Crystal & Space group & Case & Method & Remark & Result & observed \\
\hline
cubic NaO$_{3}$Br(001) & P2$_{1}$3, No. 198 & 13.3 Å thick layer & r2SCAN meta-GGA & - & electron affinity 2.11 eV & - \\
tetragonal ordered Na$_{0.5}$Li$_{0.5}$Ba$_{0.75}$Sr$_{0.25}$H$_{3}$ & P$\bar{4}$m2, No. 115 & - & SevenNet-l3i5 (machine-learned potential) & - & highest zone-centre vibration of the computed cell 1171 cm⁻¹; energy of mixing from NaLiBa2H6 and NaLiSr2H6 in the Fm-3m structure 2.524 meV/atom & - \\
Cu3Al & Pmmm & neutral Cu vacancy (next to 4 Al and 8 Cu), 32-atom cell & DFT (PBEsol) & - & density of states within about 0.4 eV of the Fermi level 0.292 states/eV per atom & - \\
monoclinic NbSnPtS$_{6}$ & Cm, No. 8 & sheet, number of layers: 2 & DFT (PBE) & doubtful & work function 5.16 eV & - \\
tetragonal Co$_{2}$ZrSi$_{2}$(100) & I4/mmm, No. 139 & 5.6 Å thick layer & vdW-DF-cx & - & density of states within about 0.2 eV of the Fermi level 1.003 states/eV per atom & - \\
monoclinic ordered Sn$_{0.5}$Si$_{0.5}$O$_{2}$ & P2, No. 3 & $\mathrm{Sb_{Sn}}$ center (site 2 of 2), 1 out of 6 & TPSS & - & net spin moment of the cell 1 μB; largest spin moment on one atom 0.205 μB & - \\
alpha-Si3N4 & P31c & S substituting for N (site 3 of 4), 1 in 16 & DFT (PBEsol) & - & net spin moment of the cell 1 μB; largest spin moment on one atom 0.091 μB & - \\
monoclinic Sr$_{2}$LaTaAs$_{4}$ & C2/m, No. 12 & - & DFT (PBE) & - & volume 26.7 Å³ per atom & - \\
monoclinic ordered In$_{0.625}$Ga$_{0.125}$Al$_{0.25}$As & Pm, No. 6 & - & PET-OMat-S (machine-learned potential) & - & shear modulus (Hill average) 29.01 GPa; Young's modulus (Hill average) 73.69 GPa; highest zone-centre vibration of the computed cell 327.6 cm⁻¹; energy of mixing from Ga3AlAs4 and In3AlAs4 in the Pm structure 2.115 meV/atom & - \\
Na2SiO3 & Cmc21 & neutral O vacancy (4-fold site), 36-atom cell, from the pure elements & DFT (PBEsol) & - & defect formation energy 5.80 eV & - \\
SnBiSbTe4 & R3m & neutral Te vacancy (next to 3 Sb and 3 Sn), 28-atom cell, from the pure elements & rev-vdW-DF2 & - & defect formation energy 1.98 eV & - \\
orthorhombic ordered Ga$_{0.8}$Al$_{0.2}$P(100) & Imm2, No. 44 & 7.8 Å thick layer & PBE0@PBE & - & computed smallest direct gap 2.689 eV & - \\
trigonal NbWS$_{2}$Se$_{2}$ & P3m1, No. 156 & $\mathrm{In_{Nb}}$ center, 1 out of 4 & PBE+D3(BJ) & - & lattice constant a 3.309 Å; lattice constant c 12.44 Å; mean distance from the doped site to its 6 nearest neighbours 2.639 Å; change in volume per atom 2.185 % & - \\
cubic LiRh$_{2}$As(110) & Fm$\bar{3}$m, No. 225 & 4.1 Å thick layer & r2SCAN+rVV10 & doubtful: it includes the strain energy of another functional's geometry & surface energy 1.39 J/m² & - \\
cubic Cs$_{2}$NaInCl$_{6}$(110) & Fm$\bar{3}$m, No. 225 & 14.8 Å thick layer & r2SCAN meta-GGA & - & electron affinity 3.67 eV & - \\
monoclinic ordered GeS$_{0.2}$Te$_{0.8}$ & Cm, No. 8 & - & DFT (PBEsol) & - & elastic Debye temperature 258.6 K & - \\
rock-salt SrSe & Fm-3m & - & PBE0 & - & computed widest gap near the Fermi level 3.769 eV; computed gap between filled and empty levels 3.769 eV & band gap 3.81 eV (NaCl structure, 2 K, indirect, X-Gamma) \\
rhombohedral ordered Ga$_{0.5}$Al$_{0.5}$P$_{0.5}$Sb$_{0.5}$(11$\bar{2}$0) & R3m, No. 160 & 4.1 Å thick layer & DFT-LDA & - & ionization potential 5.55 eV & - \\
monoclinic Ga$_{3}$AlN$_{3}$P(010) & Cm, No. 8 & 8.3 Å thick layer & DFT (PBEsol) & - & electron affinity 3.89 eV & - \\
tetragonal ordered Ba$_{0.1}$Sr$_{0.1}$Ca$_{0.8}$ & P4/m, No. 83 & $\mathrm{v_{Ca}}$[0] center (next to 1 Ba, 9 Ca and 2 Sr), supercell size: 30 atoms, reference: pure elements & PET-MAD-S 1.6 (machine-learned potential) & - & defect formation energy 1.01 eV & - \\
AlH3 & Fd-3m & neutral Al vacancy, 64-atom cell & DFT (PBE) & doubtful & net spin moment of the cell 1 μB & - \\
VTaNbC3 & P3m1 & Zr substituting for Nb, 1 in 4 & r2SCAN meta-GGA & doubtful: the cells may differ in a second way, such as a distortion that only some of them made, so their differences needn't come from the stated change & substitution energy -0.78 eV & - \\
hexagonal YNi$_{3}$Rh$_{2}$ & P6/mmm, No. 191 & - & rSCAN & - & net moment 0.42 μB per atom & - \\
4H-SnS$_{2}$ & P6$_{3}$mc, No. 186 & sheet, 1-layer-thick film & PBEsol+D3(BJ) & - & electron affinity 5.31 eV & SnS2 (P-3m1): electron affinity 4.16 eV (single crystal, 300 K, slight surface contamination, possible band bending, XPS and IPES) \\
tetragonal Zr$_{2}$Au & I4/mmm, No. 139 & $\mathrm{Cu_{Au}}$ center, 1 out of 9 & DFT (PBE) & - & lattice constant a 3.302 Å; lattice constant c 11.64 Å; mean distance from the doped site to its 12 nearest neighbours 3.068 Å; change in volume per atom -0.811 % & - \\
L12 Cu$_{3}$Au & Pm$\bar{3}$m, No. 221 & $\mathrm{Cu_{Au}}$[0] center, periodic cell with 32 atoms & r2SCAN meta-GGA & - & mean outward shift of the defect site's first shell of neighbours -0.060 Å; largest shift of a host atom 0.060 Å & - \\
α-Ga2O3 & R-3c & (0001) surface, 6.8 Å film & HSE06@PBE & - & ionization potential 8.41 eV & - \\
In2PSb & P3m1 & - & DFT (PBEsol) & - & density of states within about 0.2 eV of the Fermi level 0.057 states/eV per atom & - \\
orthorhombic W$_{2}$MoSi$_{6}$(001) & C222, No. 21 & 6.6 Å thick layer & PET-MAD-S 1.6 (machine-learned potential) & - & surface energy 2.04 J/m² & - \\
tetragonal CuBiOTe & P4/nmm, No. 129 & $\mathrm{v_{Te}}$[0] center, periodic cell with 32 atoms & DFT (PBEsol) & - & mean outward shift of the defect site's first shell of neighbours -0.320 Å; largest shift of a host atom 0.321 Å & - \\
BaAl2P2 & P63/mmc & - & DFT (PBE) & - & elastic constant C44 38.84 GPa; Poisson's ratio (Hill average) 0.225; longitudinal speed of sound in a polycrystal 5.741 km/s; transverse speed of sound in a polycrystal 3.418 km/s; elastic Debye temperature 387.2 K & - \\
Hf3ZrSe5S3 & - & sheet & DFT (PBE) & - & hole mass (harmonic mean over directions) 0.191 m_e; energy of mixing from Hf3ZrS8 and Hf3ZrSe8 as such sheets 0.333 meV/atom & - \\